| compound | space group | functional | largest Co–ligand distance in the first coordination shell [angstrom] |
|---|---|---|---|
| Co-Ni-In compound Co3NiIn12 | Amm2, #38 | r2SCAN meta-GGA | 2.945 |